First-principles data

When a Na_Al center in sapphire (Al₂O₃) (charge +1, spin 3/2, about C3 symmetry, nucleus: Na with 6 O at 2.12 to 2.23 Å, part of the defect, 2.12 Å from the atom with the most spin) is calculated with DD-PBE0 on HSE06 geometries (remark: the ground state is unsure), the quadrupole coupling eQVzz/h of ²³Na is 1.10 MHz and the net spin on the atom (in its Voronoi cell) is 0.043 electrons. We ran r2SCAN on HSE06 geometries on B_Si-Naᵢ in low quartz (O₂Si) (charge -1, spin 1/2, about C1 symmetry, nucleus: Na with 6 O at 2.14 to 2.49 Å, part of the defect, 3.02 Å from the atom with the most spin) (remark: this charge is never the stable one) and found that its quadrupole coupling eQVzz/h of ²³Na is -5.26 MHz and its net spin on the atom (in its Voronoi cell) is 0.004 electrons.